First-principles data

[transition-state theory on optB88-vdW//r2SCAN+rVV10] a-Al2O3 (7.2 OH/nm²), pentanenitrile adsorbed, cell footprint 1.11 nm² (remark: not checked against measurements; one patch of a glass that a learned potential made; the slab has a lower form): Ea(molecular desorption, 250 °C) in the Arrhenius rate law = 1.17 eV, log10 k_des (k_des in s⁻¹) for desorption of the intact molecule at 150 °C = 3.8, log10 k_des (k_des in s⁻¹) for desorption of the intact molecule at 250 °C = 6.5, log10 k_des (k_des in s⁻¹) for desorption of the intact molecule at 350 °C = 8.3, log10 k_des (k_des in s⁻¹) for desorption of the intact molecule at 450 °C = 9.5
[scalar-relativistic MP2] free pair of neutral calcium and hafnium atoms, lowest-energy electronic solution found, vs. two non-interacting atoms (remark: not checked against measurements; lacks spin-orbit coupling, which matters here): interaction potential at an internuclear distance of 2.8 Å = 0.519 eV
[PBE0-D3(BJ)] gaseous Zr(MeCp)Me3: molecular dipole moment = 1.41 D, HOMO level = -6.89 eV, calculated E_gap (HOMO-LUMO) = 6.12 eV, zero-point correction = 560.7 kJ mol⁻¹, absolute entropy at 298 K (standard state) = 509 J/(mol K), harmonic frequency of the mode with the highest IR intensity = 821 cm-1
[r2SCAN-D4/SMD//B3LYP-D4 with no outer waters] aqueous conversion of [Co(C2H7NO)(H2O)4]³⁺ (octahedral, singlet, ligand bound by 1 alcohol OH and 1 amine N, protonated at coordinated alcohol O) to [Co(C2H7NO)(H2O)5]³⁺ (octahedral, quintet, ligand bound by 1 alcohol O, protonated at amine N), balanced by liquid water; ligand, in any protonation state: ethanolamine (remark: not checked against measurements): Gibbs energy change under standard-state conditions at 25 °C = 0.5 kJ mol⁻¹
[harmonic transition-state theory on optB88-vdW//rev-vdW-DF2] the reaction Ta(Cp)* → Ta(cyclo[CCHCHCHCH])* + H* on Al-terminated Al3Ta(110) (remark: the same calculation in rev-vdW-DF2 missed its lab check on barriers): base-10 logarithm of the forward reaction rate constant in s⁻¹ at 200 °C = -4.7, base-10 logarithm of the forward reaction rate constant in s⁻¹ at 300 °C = -1.7, base-10 logarithm of the forward reaction rate constant in s⁻¹ at 400 °C = 0.4, 300 °C reverse rate constant per site at unit coverages, log10(k/s⁻¹) = 4.5
[r2SCAN with spin–orbit coupling + a Boltzmann size-effect model] LiPt7 in Fm-3m, averaged over orientations, single crystal with fully diffuse surfaces (remark: not checked against measurements; its bulk resistivity comes from a calculation that missed its lab check): 295 K resistivity of a square nanowire, 5 nm × 5 nm cross-section = 27.8 μΩ cm, 295 K resistivity of a square nanowire, 10 nm × 10 nm cross-section = 21.2 μΩ cm, 295 K resistivity of a square nanowire, 20 nm × 20 nm cross-section = 17.9 μΩ cm, 295 K resistivity of a square nanowire, 50 nm × 50 nm cross-section = 16.1 μΩ cm
[LAK on r2SCAN geometries] low-density amorphous InGaZnO4 (5.53 g/cm³), H atom (neighbours Ga at 1.65 Å (which has 3 O), In at 2.07 Å (5 O); nearest O at 2.77 and 2.79 Å) at an O vacancy holding one H (charge +1; as H on metal; the missing O was bonded to 3 In and 1 Ga; nearest metals Ga at 1.9 Å, In at 2.2 Å, In at 2.4 Å, In at 2.6 Å and Zn at 3.3 Å) (remark: such values missed their lab check, which had only other elements; a learned potential made the glass; includes a lasting rearrangement of the glass): quadrupolar coupling C_Q(²H) = 0.065 MHz, EFG tensor asymmetry = 0.29
[PBE0-D3(BJ)] gas-phase reaction [B(SMe)3]2 → 2 B(SMe)3 (remark: not checked against measurements; the dimer is a loose pair): dissociation enthalpy at 298 K = 37.2 kJ mol⁻¹, entropy of reaction at 298 K and 1 bar = 180 J/(mol K)